Ga₂AlP₃ [P3m1], -1% biaxial strain in the (0001) plane by PBEsol on HSE06 bands with spin–orbit coupling -> electron mobility at 300 K (mean over directions) 333.4 cm²/(V s), electron mobility at 300 K (in the strained plane, on average) 296.4 cm²/(V s), electron mobility at 300 K (normal to the strained plane) 407.4 cm²/(V s), hole mobility at 300 K (mean over directions) 249.3 cm²/(V s), hole mobility at 300 K (in the strained plane, on average) 326.5 cm²/(V s), hole mobility at 300 K (normal to the strained plane) 95.01 cm²/(V s)
Tl₂Pb₂S₃ [C2/m] by r2SCAN+rVV10 -> volume 27.8 Å³ per atom